First-principles data

| Formula | Symmetry | Case | Method | Remark | Result |
|---|---|---|---|---|---|
| SnSi₄CGe₄ | Imm2, no. 44 | - | r2SCAN+D3(BJ) | - | density of states within about 0.2 eV of the Fermi level 0.099 states/eV per atom |
| 3R-TaS2 | R3m | sheet, 5 layers | DFT (PBE) | - | density of states within about 0.2 eV of the Fermi level 0.725 states/eV per atom |
| MnCo₃ | Pmmm, no. 47 | (110)-oriented surface, 4.0 Å thick | r2SCAN meta-GGA | doubtful: the cells may differ in a second way, such as a distortion that only some of them made, so their differences needn't come from the stated change | density of states within about 0.2 eV of the Fermi level 1.084 states/eV per atom; spin polarisation near the Fermi level -63.58 %; largest spin moment on one atom 3.959 μB |
| LuNi₄As₂ | P4₂/mnm, no. 136 | (001)-oriented surface, 9.3 Å thick | DFT (PBE) | - | density of states within about 0.2 eV of the Fermi level 0.787 states/eV per atom |